Computed values

RPBE run on alpha-Co, vanadium substitutional finished: local magnetic moment on the solute atom = -1.4 μB, change in total magnetic moment due to the defect = -5.1 μB
PBEsol run on Ni (Fm-3m), Pt on Ni's site finished: local magnetic moment on the solute atom = 0.3 μB, change in total magnetic moment due to the defect = -0.4 μB